formula	system	method	remark	result
amorphous In-Ga oxide (In:Ga = 1:1)	In atom (bonded to 5 O; 3.34 Å from the defect) at interstitial H (charge -1; as H on metal; nearest metals Ga at 1.7 Å, In at 2.0 Å, Ga at 3.3 Å, In at 3.3 Å and In at 3.4 Å)	r2SCAN	such values missed their lab check, which had only other elements; a learned potential made the glass; usually not the lowest form at this charge	quadrupole coupling C_Q of ¹¹⁵In -227 MHz; field-gradient asymmetry η 0.30
amorphous 1:2:1 indium-gallium-zinc oxide	In atom (bonded to 5 O at 2.03 to 2.26 Å), sample 4, generated by quenching, no defect introduced	LAK on r2SCAN geometries	such values missed their lab check, which had only other elements; a learned potential made the glass; the sign means little, as η is near 1	quadrupole coupling C_Q of ¹¹⁵In 183 MHz
amorphous In-Ga-Zn oxide (In:Ga:Zn = 3:1:2)	In atom (bonded to 6 O; 3.96 Å from the defect) at an O vacancy (charge 0; the missing O was bonded to 2 In and 1 Ga; nearest metals In at 1.7 Å, In at 1.9 Å, Ga at 2.3 Å, In at 3.3 Å and In at 3.7 Å)	r2SCAN	such values missed their lab check, which had only other elements; a learned potential made the glass; it may ionize in a larger cell	quadrupole coupling C_Q of ¹¹⁵In -199 MHz; field-gradient asymmetry η 0.64
low-density non-crystalline InGaZnO4 (mass density 5.53 g/cm³)	In atom (bonded to 5 O at 2.03 to 2.26 Å), sample 7, generated by quenching, no defect introduced	r2SCAN	such values missed their lab check, which had only other elements; a learned potential made the glass	quadrupole coupling C_Q of ¹¹⁵In -356 MHz; field-gradient asymmetry η 0.17
amorphous 4:1:1 indium-gallium-zinc oxide	In atom (bonded to 6 O at 2.11 to 2.47 Å), sample 1, generated by quenching, no defect introduced	r2SCAN with semicore states	such values missed their lab check, which had only other elements; a learned potential made the glass	quadrupole coupling C_Q of ¹¹⁵In -198 MHz
amorphous In-Ga-Zn oxide (In:Ga:Zn = 10:1:1)	In atom (bonded to 5 O; to 6 O without the defect; 2.34 Å from the defect) at an O vacancy holding two H (charge +2; as one H on metal and a hydroxyl; the missing O was bonded to 4 In; nearest metals In at 2.1 Å, In at 2.2 Å, In at 2.3 Å, In at 2.3 Å and In at 3.4 Å)	HSE06 on r2SCAN geometries	such values missed their lab check, which had only other elements; a learned potential made the glass	quadrupole coupling C_Q of ¹¹⁵In 280 MHz
amorphous 4:2:3 indium-gallium-zinc oxide	In atom (bonded to 6 O at 2.12 to 2.43 Å), sample 6, generated by quenching, no defect introduced	LAK on r2SCAN geometries	such values missed their lab check, which had only other elements; a learned potential made the glass; the sign means little, as η is near 1	quadrupole coupling C_Q of ¹¹⁵In -155 MHz
amorphous 3:1:1 indium-gallium-zinc oxide	In atom (bonded to 5 O; to 6 O without the defect; 3.55 Å from the defect) at an O vacancy holding two H (charge +2; as one H on metal and a hydroxyl; the missing O was bonded to 1 In and 3 Zn; nearest metals In at 2.0 Å, Zn at 2.1 Å, Zn at 2.3 Å, Zn at 2.8 Å and Zn at 3.1 Å)	LAK on r2SCAN geometries	such values missed their lab check, which had only other elements; a learned potential made the glass	quadrupole coupling C_Q of ¹¹⁵In 260 MHz
amorphous In-Ga-Zn oxide (In:Ga:Zn = 2:2:1)	In atom (bonded to 6 O; 3.43 Å from the defect) at interstitial H (charge -1; as H on metal; nearest metals In at 1.8 Å, In at 1.9 Å, Ga at 2.7 Å, Ga at 3.2 Å and In at 3.4 Å)	r2SCAN	such values missed their lab check, which had only other elements; a learned potential made the glass; usually not the lowest form at this charge	quadrupole coupling C_Q of ¹¹⁵In -57 MHz; field-gradient asymmetry η 0.73
amorphous 2:1:2 indium-gallium-zinc oxide	In atom (bonded to 6 O; 2.53 Å from the defect) at interstitial H (charge -1; as a hydroxyl; nearest metals Zn at 2.4 Å, In at 2.5 Å, Zn at 2.7 Å, Zn at 2.7 Å and In at 2.9 Å)	r2SCAN	such values missed their lab check, which had only other elements; a learned potential made the glass; metals trap two of the electrons, and in HSE06 such forms are almost never as stable as charge +1; includes a lasting rearrangement of the glass	quadrupole coupling C_Q of ¹¹⁵In -235 MHz; field-gradient asymmetry η 0.31
amorphous In-Ga-Zn oxide (In:Ga:Zn = 5:1:3)	In atom (with a share of the trapped electrons; neighbours O at 2.15, 2.26, 2.29, 2.38 and 2.65 Å; nearest metal In at 3.04 Å; 4.92 Å from the defect) at an O vacancy holding one H (charge -1; as H on metal; the missing O was bonded to 3 In and 1 Zn; nearest metals In at 1.7 Å, Zn at 2.1 Å, In at 2.5 Å, In at 2.6 Å and In at 3.4 Å)	LAK on r2SCAN geometries	such values missed their lab check, which had only other elements; a learned potential made the glass; it may ionize in a larger cell; metals trap two of the electrons, and in HSE06 such forms are almost never as stable as charge +1	quadrupole coupling C_Q of ¹¹⁵In -211 MHz; field-gradient asymmetry η 0.80
amorphous 2:3:1 indium-gallium-zinc oxide	In atom (bonded to 6 O; to 5 O without the defect; 2.76 Å from the defect) at interstitial H (charge -1; as a hydroxyl; nearest metals Zn at 2.5 Å, Ga at 2.6 Å, In at 2.8 Å, In at 2.9 Å and In at 3.0 Å)	LAK on r2SCAN geometries	such values missed their lab check, which had only other elements; a learned potential made the glass; metals trap two of the electrons, and in HSE06 such forms are almost never as stable as charge +1; includes a lasting rearrangement of the glass	quadrupole coupling C_Q of ¹¹⁵In -111 MHz
amorphous In-Zn mixed oxide with a molar In-to-Zn ratio of 5:1	In atom (bonded to 6 O at 2.10 to 2.36 Å), sample 1, generated by quenching, no defect introduced	HSE06 on r2SCAN geometries	such values missed their lab check, which had only other elements; a learned potential made the glass	quadrupole coupling C_Q of ¹¹⁵In 202 MHz
amorphous In-Ga mixed oxide with a molar In-to-Ga ratio of 3:1	In atom (bonded to 6 O; to 5 O without the defect; 3.79 Å from the defect) at an O vacancy holding two H (charge 0; as two H on metals; the missing O was bonded to 3 In; nearest metals In at 1.9 Å, In at 2.1 Å, In at 2.1 Å, In at 3.7 Å and In at 3.7 Å)	LAK on r2SCAN geometries	such values missed their lab check, which had only other elements; a learned potential made the glass	quadrupole coupling C_Q of ¹¹⁵In -361 MHz
amorphous In-Ga-Zn oxide (In:Ga:Zn = 2:1:1)	In atom (bonded to 6 O; 3.97 Å from the defect) at an O vacancy (charge 0; the missing O was bonded to 1 In, 1 Ga and 1 Zn; nearest metals Zn at 1.5 Å, Ga at 1.7 Å, In at 2.1 Å, Ga at 2.9 Å and Zn at 3.5 Å)	r2SCAN	such values missed their lab check, which had only other elements; a learned potential made the glass	quadrupole coupling C_Q of ¹¹⁵In 209 MHz; field-gradient asymmetry η 0.45
amorphous 2:1:3 indium-gallium-zinc oxide	In atom (bonded to 6 O at 2.12 to 2.31 Å), sample 2, generated by quenching, no defect introduced	r2SCAN	such values missed their lab check, which had only other elements; a learned potential made the glass; the sign means little, as η is near 1	quadrupole coupling C_Q of ¹¹⁵In 154 MHz; field-gradient asymmetry η 0.98